Calculations on Ag diffusing by the vacancy mechanism in orthorhombic NiSi (space group Pnma, #62) (replacing nickel, paired with a nickel vacancy, b the shortest and c the longest axis) with r2SCAN meta-GGA (remark: not checked against measurements; an upper bound; activation energies built on it missed their lab check) yield an energy barrier for migration parallel to [010] of 2.63 eV, an upper bound on the barrier to 3D long-range migration, Em of 2.71 eV and an E_saddle,max (solute hops) − E_min (solute–vacancy pair) of 1.22 eV. With HSE06 hybrid DFT, we obtain for the Al(Zr) defect in zircon (ZrSiO4) (chemical potentials referenced to the elemental phases) (remark: a hybrid suits this metal reservoir poorly; not checked against measurements) a formation energy with the Fermi level at midgap of 4.45 eV, a defect charge state q (EF at midgap) of -1 e, an E_f(q = +1, EF = E_VBM) of 5.62 eV and an E_f(q = -1, EF = E_VBM) of 7.67 eV. Calculations on the gas-phase reaction HfCp2Cl2 + Si(OH)3(Si(OH)3) → Hf(Si(OH)3)Cp2Cl + SiCl(OH)3 (second reactant: a molecular model of an oxygen vacancy, which is an Si-Si bond; surface modeled: silica) with transition-state theory with Eckart tunneling on PBE0-D3(BJ)//ωB97X-D3(BJ) (remark: not checked against measurements; another of the model's groups binds in the highest saddle, which may lie too low) yield a log10 of the high-pressure-limit rate constant (cm³ molecule⁻¹ s⁻¹) at 100 °C of -33.6, a log10 of the high-pressure-limit rate constant (cm³ molecule⁻¹ s⁻¹) at 200 °C of -30.2, a log10 of the high-pressure-limit rate constant (cm³ molecule⁻¹ s⁻¹) at 300 °C of -28.1 and a log10 of the high-pressure-limit rate constant (cm³ molecule⁻¹ s⁻¹) at 400 °C of -26.5. With HISS, we obtain for a vacancy of O in bixbyite In2O3 (space group Ia-3) (net spin 0 μB at charge +2 and 1 μB at charge +1) (remark: the host also self-traps holes; such values missed their lab check) a classical (Franck-Condon) emission energy for radiative hole capture at charge +1 of 2.43 eV. Calculations on a Si₂Ge≡Ge• centre near the SiO2/relaxed Si0.5Ge0.5(001) interface (in the Si0.5Ge0.5, 0.5 Å away from interface 2) with HSE06 hybrid DFT (remark: one site in one model) yield a net spin moment, q = -1 of 0.00 Bohr magnetons, a shortest interatomic distance from the Ge atom to a bonded neighbour, Si, charge state -1 of 2.394 Å and a Q(Ge) from IAO analysis, charge state -1 of -0.30 e. Calculations on the gas-phase reaction SnCl4(SMe2) → SnCl4 + Me2S with a collision-limit estimate on ωB97M-V//PBE0-D3(BJ) (remark: not checked against measurements; at the collision or kT/h limit) yield an upper bound on log10(k∞/s⁻¹) at 300 °C of 13.1. Calculations on an O atom (bonded to 4 Ga; to 3 Ga without the defect; 3.98 Å from the defect) at an O vacancy (charge +2; the missing O was bonded to 3 Ga; nearest metals Ga at 2.0 Å, Ga at 2.1 Å, Ga at 2.7 Å, Ga at 3.0 Å and Ga at 3.0 Å) in amorphous form of Ga2O3 with r2SCAN meta-GGA (remark: not checked against measurements; a learned potential made the glass; without the cell's charged background, about 0.2 eV higher per unit of positive charge; with the core hole its sign may differ) yield an initial-state oxygen 1s core-electron binding energy minus its mean value in the film without defects of 0.57 eV and an initial-state oxygen 1s core-electron binding energy minus that of the same atom without the defect of 0.67 eV. Calculations on V substituting for Cu at an extrinsic stacking fault (ESF) on (111) in cubic Cu (space group Fm-3m, #225) with RPBE on r2SCAN geometries (remark: not checked against measurements) yield a ΔE_seg (site adjacent to the fault plane, nearest position, negative = segregation favored) of 0.002 eV and a segregation energy at the lowest-energy site near the fault (negative = bound) of -0.003 eV.